First-principles data

1. cubic hafnium(IV) nitride [I-43d], (110)-plane biaxial strain: +3%, cell clamped out of plane: QSGW calculated band gap 2.12 eV; vs observed: unstrained Hf3N4 (cubic Th3P4 type, I-43d): band gap = 1.8 eV (nearly direct; spectroscopy combined with theory, soft X-ray spectroscopy)
2. LaCoInGaBi [P1]: HSE06 calculated band gap 0.00 eV
3. LiTaI6 [C2/m]: HSE06+D3 calculated band gap 1.53 eV
4. Zr2VN3 [Immm], uniaxial strain ε = +1% along [100]: PBEsol calculated band gap 0.00 eV
5. TiNb2Al [P42/mmc], on the lattice of TiNb2Sn: r2SCAN calculated band gap 0.00 eV
6. BaCaPb [P4/nmm]: HISS calculated band gap 0.70 eV
7. Cu3AgCd2Si2Se8 [C2]: HSE06 calculated band gap 1.48 eV
8. C2H5N3O3 [Cc], at 2 GPa: HISS calculated band gap 5.23 eV
9. Y2Ni4In3 [P-3m1]: r²SCAN+rVV10 calculated band gap 0.00 eV
10. Li2HgSnS2Te2 [Fmm2]: B3PW91 calculated band gap 1.51 eV
11. Hf5Ir4Co [P4/mmm]: BLYP (remark: not the ground state) calculated band gap 0.00 eV
12. BaCaAl4Se4Te4 [C222], -0.75% uniaxial strain along [010]: GLLB-SC calculated band gap 3.77 eV
13. Pb5CdTe6 [P-3m1], at 2 GPa: HSE06 calculated band gap 0.89 eV
14. Au5Al [P4/mmm]: optB88-vdW calculated band gap 0.00 eV
15. Ag5Pd3 [Amm2], lattice parameters set to Ag5Cu3 values: r2SCAN calculated band gap 0.00 eV
16. ZrSn2O6 [P-31m]: r²SCAN-L calculated band gap 3.40 eV
17. Mn4Hg2SeTe5 [Cm], lattice parameters set to Cd4Hg2SeTe5 values: PBEsol+DMFT calculated band gap 0.76 eV
18. Ba4Sn3O10 [I4/mmm]: r2SCAN calculated band gap 2.17 eV
19. HfAuGa [P-62m], lattice parameters set to HfRhGa values: HSE06 calculated band gap 0.00 eV
20. pyrochlore scandium disilicate: HSE03 calculated band gap 5.36 eV
21. HfTaMoS6 [R3]: LDA calculated band gap 0.00 eV
22. low-temperature monoclinic barium bismuthate [P2_1/c], +2% equibiaxial strain in (001): PBEsol calculated band gap 0.00 eV
23. Mn2IrCo2PdGa2 [P-4m2], at 8 GPa: PBEsol calculated band gap 0.00 eV
24. CrSbS2 [C2/m]: HSE12s calculated band gap 0.00 eV
25. NbWO4 [Cmmm]: LDA calculated band gap 0.00 eV
26. Ir7Pd2 [P-62m], lattice parameters set to Ni7Pd2 values: LDA calculated band gap 0.00 eV
27. Sr2Mg2SiGe [Pmc2_1]: PBEsol+D3(BJ) calculated band gap 0.00 eV
28. C10H10F6IN2P [C2/m], (100)-plane biaxial strain: -1.5%, cell clamped out of plane: CAM-B3LYP calculated band gap 7.76 eV
29. C5H5NTe3 [P-1], at 4.5 GPa: PBE0-1/3 (remark: doubtful) calculated band gap 1.85 eV
30. BaNiO3 (barium nickelate) [P6_3mc], +2.25% equibiaxial strain in (0001): r2SCAN calculated band gap 1.73 eV
31. ZrW2SeS5 [Cm]: HSE12 calculated band gap 0.00 eV
32. Sc5Fe4Cu [P4/mmm]: HSEsol calculated band gap 0.00 eV